Calculated properties

## volume diffusion of Y in fcc Rh
r2SCAN results
remark: this method missed its lab check
energy of substitutional Y above the most favourable Y configuration there: 0.00 eV
relative stability of the Y_Rh–V_Rh pair (energy above the most stable Y state there): 1.33 eV

## Si₃Ge (P-4m2) with a substitutional Bi concentration of 3.8×10²⁰/cm³ (3.12% of Ge lattice sites), ordered alloy, periodically repeated neutral dopants, lattice constants fixed at the undoped r2SCAN values, no SOC
TASK on r²SCAN geometries results
remark: the same calculation in HSE06 missed its lab check; the Fermi level is uncertain; the sampled k-points may miss some valleys
EF relative to the VB edge: 0.984 eV

## amorphous multicomponent oxide with In, Ga and Zn cations in a mole ratio of 1:3:2, O atom (bonded to 1 In, 1 Ga and 1 Zn; 3.45 Å from the defect) at an O vacancy holding one H (charge +1; as H on metal; the missing O was bonded to 2 In and 1 Ga; nearest metals In at 1.9 Å, In at 2.1 Å, Ga at 2.8 Å, Zn at 3.3 Å and Ga at 3.4 Å)
r2SCAN results
remark: such values missed their lab check; a learned potential made the glass
C_Q(¹⁷O): 4.22 MHz
EFG asymmetry parameter η: 0.77

## polar orthorhombic (Pca21) ZrO₂ with C on 1.56% of the anion sites and compensating vacancies on 1.56% of the O sites, Zr₃₂CO₆₂ supercell, zero stress
r2SCAN results
remark: not checked against measurements
ε∞ (mean): 5.18

## MoO₂F₂ + SiCl₄ → MoO₂ClF + SiCl₃F (gas-phase ligand exchange)
transition-state theory with Eckart tunneling on PBE0-D3(BJ)//ωB97X-D3(BJ) results
remark: not checked against measurements
log₁₀ of the rate coefficient in cm³ molecule⁻¹ s⁻¹ at 100 °C in the high-pressure limit: -24.1
log₁₀ of the rate coefficient in cm³ molecule⁻¹ s⁻¹ at 200 °C in the high-pressure limit: -22.1
log₁₀ of the rate coefficient in cm³ molecule⁻¹ s⁻¹ at 300 °C in the high-pressure limit: -20.8
log₁₀ of the rate coefficient in cm³ molecule⁻¹ s⁻¹ at 400 °C in the high-pressure limit: -19.9

## β-Si3N4 (space group P63/m), Hf on Si's site next to Mg on Si's site, net spin 1 μB at charge -1 and 0 μB at charge -2
r2SCAN results
remark: from an extrapolated curve; such barriers missed their lab check, and real ones can be far lower
classical activation energy for hole capture at charge -2, from the CC diagram: 0.10 eV
Marcus barrier for valence-band hole capture by the -2 charge state: 0.05 eV

## TiN (space group Fm3̄m), isolated 1.06 nm thick (100) slab, 5 layers of atoms, upper face decorated with ordered chlorine adatoms at an areal density of 5.6 nm⁻²
r2SCAN results
remark: this method missed its lab check on elements' work functions
average work function of the top and bottom surfaces: 4.23 eV

## interfacial Mo in the Cu(111)/Si₃N₄(0001) coincidence interface (beta polymorph of Si₃N₄), Γ = 1/0.50 atoms/nm², 9:1 interface supercell, twisted by 0°, Si₃N₄ lattice strained -0.3% and -0.3%
r2SCAN results
remark: not checked against measurements; an idealized interface, with no sites tried inside the Si3N4; the fracture surfaces are metastable; the conductor would break within itself first; holds only for this coverage, as the guest rebuilds the face; includes a transfer of charge that parted faces wouldn't have
ΔE_seg (free surface) for a solute moving from a bulk Cu substitutional site onto the Si₃N₄ fracture surface, negative if bound: -1.68 eV

## (Mg, Ge)-codoped AlN in the rocksalt structure (25% and 25% of cation sites, respectively), cell and ions relaxed to zero stress, single Al₂₄Mg₁₂Ge₁₂N₄₈ SQS cell
r2SCAN results
remark: not checked against measurements
lattice constant a: 4.136 Å

## a-In-Ga-O (cation ratio In:Ga = 1:1), O atom (neighbours Ga at 2.01 Å (which has 4 O), In at 2.17 Å (5 O), In at 2.19 Å (6 O), In at 2.22 Å (5 O); 1.63 Å from the defect) at an O vacancy (charge +2; the missing O was bonded to 4 In; nearest metals In at 2.1 Å, In at 2.2 Å, In at 2.2 Å, In at 2.2 Å and Ga at 3.4 Å)
HSE06 ΔSCF on r²SCAN geometries results
remark: not checked against measurements; a learned potential made the glass; without the cell's charged background, about 0.2 eV higher per unit of positive charge
O 1s core-level binding energy shift relative to the O average in the defect-free film: 0.64 eV

## Ge(111), with one H on each top Ge atom, band of the Ge-H stretch of GeH bonded to three Ge (4 modes per cell) at the reacting site after the step Ge-H* + Hf(NMe2)4 → Ge-Hf(NMe2)3* + HNMe2, 1.2 nm² cell
rev-vdW-DF2 results
remark: the product may have lower forms
average bond length for the stretching mode: 1.565 Å

## Si(100)-(2×1), with one H on each dimer atom, O atom (in NO; bonded to N) of reacted NO (inserted into a surface Si-Si bond), coverage 0.85 per nm²
r²SCAN on r²SCAN+rVV10 geometries results
remark: other products may be lower
initial-state Bader charge of O (no core hole): -0.51 e
spin magnetic moment localised on the oxygen site in the ground state (GS): 0.42 Bohr magnetons

## lone Sr atom on a substrate-free pristine GaSe single layer
rev-vdW-DF2 on r²SCAN+rVV10 geometries results
remark: not checked against measurements
through-plane migration barrier across the sheet from the landing site: 2.02 eV

## TiB₂ (space group P6/mmm), Nᵢ, a further low-energy site, N surrounded by 2 B and 3 Ti, offset 1.61 Å from the closest undisplaced B position
r2SCAN results
N LVM energy (lowest of 3 modes, fixed host): 85 meV
second-lowest of the three local vibrational mode energies of N (host atoms fixed): 85 meV
highest vibrational mode energy ħω of N (host atoms fixed): 92 meV

## the gas-phase dissociative ionization e⁻ + Y(iPr)Cl2 → YCl2 + iPr⁺ + 2 e⁻
PBE0-D3(BJ)//ωB97X-D3(BJ) results
remark: not checked against measurements
Eth (thermochemical, 0 K): 9.87 eV

## interstitial H atom beneath the NiAl(100) surface with Al termination, H coverage of 1.5 atoms/nm², most favorable site 2.15 to 4.3 Å beneath the surface
r²SCAN+rVV10 on rescaled rev-vdW-DF2 geometries results
remark: the same calculation in rev-vdW-DF2 missed its lab check on pure metals
E_rel with respect to H_ads: 1.33 eV

## rearranged form of amorphous Al2O3 with F, then modified (O replaced by 2 F: 1.8 per nm²), recoil ejection of AlF from the surface, outward normal recoil direction for the entire AlF unit, held by 1 Al-O and 3 Al-F bonds to the surface, Al 1.46 Å below the uppermost atom, 1.11 nm² slab at 0 K
r²SCAN molecular dynamics results
remark: not checked against measurements; a learned potential made the glass; the threshold for a recoil of one of its atoms alone could be quite different
threshold recoil energy for ejection of Al as AlF₂: 12.5 eV

## inverse spinel Zn₂SnO₄ (space group P4₁22), Pdᵢ
HSE06 results
remark: a lower state may be missing; less sure for a partly filled d or f shell; the host's gap may be too narrow; this method missed its lab check
E(+1/0) - E_VBM: 2.56 eV
E_CBM - E(+1/0): 0.75 eV

## bare tetragonal SrTiO3(001), SrO-ended, ordered monolayer of the amine C18H39N (R-NH2 → RNH2*, R = octadecyl), grafting density 3.3 molecules/nm², 1 per simulation cell
r²SCAN+rVV10 on rev-vdW-DF2 geometries results
remark: not checked against measurements
reaction energy per molecule relative to the uncoated surface and gas-phase molecules (negative = favorable): -2.28 eV

## bare m-HfO₂(001) surface, Cl atom (bonded to Al, and to 2 Hf of the surface; Cl-Al 2.39 Å, Cl-surface Hf 2.53 to 2.80 Å) of intact adsorbed AlCl3, surface coverage 0.95 nm⁻²
r²SCAN+rVV10 results
remark: the surface is metastable, as it has a lower form; at best metastable, as a reacted form is lower
height relative to the topmost heavy atom of the surface before adsorption: 1.0 Å

## antipolar orthorhombic (Pbca) Hf0.5Zr0.5O2 with La on 6.25% of the cation sites and W on 3.12% of the cation sites, stress-free, one quasi-random Zr15Hf14La2WO64 cell
r²SCAN+rVV10 results
remark: not checked against measurements
shortest axis of the pseudocubic unit cell: 5.052 Å
intermediate pseudo-cubic cell parameter: 5.104 Å
longest cell edge in the pseudocubic setting: 5.263 Å

## BN (space group F4̄3m), V_{N}-Hᵢ complex, defect charge of +2
r2SCAN results
remark: such values missed their lab check; the H fills the vacancy
initial-state EB(defective) − EB(pristine) for N 1s, averaged over 3 atoms 2.4 Å from the defect center: 1.37 eV
initial-state EB(defective) − EB(pristine) for N 1s, averaged over 5 atoms 2.5 Å from the defect center: 1.60 eV
initial-state EB(defective) − EB(pristine) for N 1s, averaged over 3 atoms 2.6 Å from the defect center: 1.66 eV

## single He atom inserted into amorphous Ru₅₀Ta₅₀, one cell, deepest site, neighbors: Ta (1.98 Å), Ta (2.13 Å), Ta (2.56 Å), ZPE excluded
r2SCAN results
remark: not checked against measurements; a learned potential made the glass
Es at the lowest-energy site per atom, relative to gas-phase He: 2.40 eV

## Re dopant at the coincident-lattice interphase boundary between Cu(111) and body-centred cubic Ta(110), preferred site, one solute per 0.78 nm², interface cell of 14:10 surface cells, relative rotation 10.2°, strain applied to Ta 3.1% and -2.7%
r2SCAN results
remark: an idealized interface, with no sites tried inside the Ta
nearest Ta neighbour distance from the Re solute: 2.54 Å
nearest Cu neighbour distance from the Re solute: 2.56 Å
Bader charge on the Re solute atom: -0.58 e
volume of the Voronoi polyhedron around the Re solute: 13.6 Å³

## wurtzite AlN (space group P6₃mc), Sc_{Al}-Nᵢ complex, defect charge +1, Cs point symmetry
HSE06 at r²SCAN's lattice results
nitrogen–nitrogen bond distance in the defect centre: 1.248 Å

## amorphous In-Ga oxide (In:Ga = 3:1), O atom (bonded to 4 In; 3.91 Å from the defect) at interstitial H (charge +1; as a hydroxyl; nearest metals Ga at 2.2 Å, In at 2.6 Å, In at 3.0 Å, Ga at 3.1 Å and In at 3.2 Å)
r2SCAN results
remark: not checked against measurements; a learned potential made the glass; without the cell's charged background, about 0.2 eV higher per unit of positive charge; with the core hole its sign may differ
initial-state O 1s core-level shift (CLS) from the mean O binding energy in the defect-free film: 0.12 eV
defect-induced initial-state shift in the O 1s binding energy of the same atom: 0.05 eV

## sinoite (Si₂N₂O), vanadium replacing Si, charge +1, atom: Si with 1 O at 1.61 Å and 3 N at 1.71 to 1.76 Å, 3.0 Å from the defect
PBEsol ΔSCF on r²SCAN geometries results
remark: such values missed their lab check; the frozen core may make Si's shifts 10 to 20% too large
Si 2p core-electron binding energy shift (ΔCEBE) relative to the pristine lattice: 0.75 eV

## protonolysis reaction Rh(CH₂CHCH₂)₃(g) + HBr(g) → Rh(CH₂CHCH₂)₂Br(g) + CH₃CHCH₂(g)
ωB97M-V//ωB97X-D3(BJ) results
remark: this method missed its lab check on transition metals' reaction enthalpies
molar reaction enthalpy ΔrH at T = 298 K: -64.2 kJ mol⁻¹
Gibbs free energy of reaction at 100 °C and 1 bar: -84.5 kJ mol⁻¹
Gibbs free energy of reaction at 200 °C and 1 bar: -89.2 kJ mol⁻¹
Gibbs free energy of reaction at 300 °C and 1 bar: -93.5 kJ mol⁻¹
Gibbs free energy of reaction at 400 °C and 1 bar: -97.6 kJ mol⁻¹

## Ta₂C (space group P3̄m1), Bi solute, chemical-potential range limited by precipitation of the pure elements or by vacancies forming spontaneously, without other compounds as competing phases
PBEsol on r²SCAN geometries results
remark: the same calculation in r2SCAN missed its lab check
Ta-rich equilibrium activation enthalpy of diffusion via V_Ta, with its most stable site as the zero of energy: 8.58 eV
activation energy for Ta-vacancy-mediated diffusion at equilibrium under C-rich conditions, referenced to the most stable site: 7.58 eV

## HfO₂ on Si(110) with an interfacial SiO₂ layer, O atom (bonded to 3 Hf at 2.01 to 2.21 Å; 2.9 Å from the defect's centre; 2.9 Å into the amorphous HfO2 from the SiO2/HfO2 interface nearest the channel's upper face) at an O vacancy (charge 0; 3.5 Å into the amorphous HfO2 from the SiO2/HfO2 interface nearest the channel's upper face) in a stack
PBEsol ΔSCF on HSE06 geometries results
remark: atoms' shifts narrowly missed their lab check; one small model of the interface
final-state relaxation contribution to the O 1s BE shift vs. the same atom with no defect: -0.11 eV

## the gas-phase dissociative ionization e⁻ + AsMe2(OiPr) → AsMe2⁺ + OiPr + 2 e⁻
r²SCAN-D4//ωB97X-D3(BJ) results
remark: not checked against measurements
Eth (thermochemical, 0 K): 10.87 eV

## Ge–H bond of Ge(SiH₃)₃–H, a SiGe cluster model, cleaved by acid hydrolysis with H₃O⁺ in water, 3 additional explicit water molecules, 1 M etchant, direct pathway without adduct formation
PBE0-D3(BJ)/SMD//B3LYP-D4 results
remark: this method missed its lab check; the change with temperature is unreliable; ωB97M-V's barriers for Ge and SiGe are far above those from measured etch rates
log10 k (Eyring, per bond, k in s⁻¹, 80 °C, 1 M etchant): -10.6
log10 k (Eyring, per bond, k in s⁻¹, 160 °C, 1 M etchant): -7.7